clean (110) facet of W, reaction [C4H7O]* + Hf(NMe2)4 → NMe2* + [C4H7O]Hf(NMe2)3* (Hf(NMe2)4 = tetrakis(dimethylamido)hafnium) at a full inhibitor layer of butanal (bound by butanal → C4H7O* + ½ H2; 4.0 per nm²), less one molecule per cell,, surface cell area 1.48 nm² by r²SCAN+rVV10 → Bader charge of the reacting W atom at the transition state 0.46 e, Bader charge of the reacting O atom at the transition state -1.20 e, Bader charge of the reacting Hf atom at the transition state 2.43 e, Bader charge of the reacting N atom at the transition state -1.22 e